DFT results

- YCo4B4 in P42/nmc: r2SCAN formation energy per atom -0.42 eV atom⁻¹
- SiTe₂Th₂ in P-3m1, #164: r2SCAN+rVV10 density ρ 7.11 g/cm³, E_coh 5.57 eV atom⁻¹
- EuO₆Sc₂Th in Pmc2₁, #26: r2SCAN (remark: the magnetic order is undecided) total magnetic moment per atom 0.70 μ_B/atom
- Hf₃O₇Pb₂Rb₄ in P-1, #2: r2SCAN+rVV10 atomic volume 24.7 Å3/atom
- CoTeY in F-43m, #216: r2SCAN atomic volume 20.5 Å3/atom
- pentaboron nonahydride (B₅H₉) in I4mm, #107: r2SCAN+rVV10 formation energy per atom -0.04 eV atom⁻¹
- LiScAs in P63/mmc: r2SCAN total magnetic moment per atom 0.00 μ_B/atom
- CoCN2 in P63/mmc: r2SCAN+rVV10 total magnetic moment per atom 0.00 μ_B/atom
- BRh₃Sc in Pm-3m, #221: PBE formation energy per atom -0.76 eV atom⁻¹
- Li3SnP2 in P-3m1: r2SCAN density ρ 3.46 g/cm³, E_coh 2.89 eV atom⁻¹, N(EF) 0.29 per eV per atom
- AlAu₂CaIn in P4/nmm, #129: r2SCAN atomic volume 22.0 Å3/atom
- Cu₃Fe₄LuO₁₂ in Im-3, #204: r2SCAN+U formation energy per atom -1.57 eV atom⁻¹
- MnO₄V in C2/m, #12: r2SCAN+U+rVV10 atomic volume 11.8 Å3/atom
- Ge₄Li₃Mn₄Ni₄ in I-42m, #121: r2SCAN density ρ 6.67 g/cm³, E_coh 3.80 eV atom⁻¹, N(EF) 0.25 per eV per atom
- silver hexacyanoferrate(III) (Ag₃Fe(CN)₆) in P-31m, #162: r2SCAN formation energy per atom 0.41 eV atom⁻¹
- OsTa₂W in Fm-3m, #225: r2SCAN formation energy per atom -0.35 eV atom⁻¹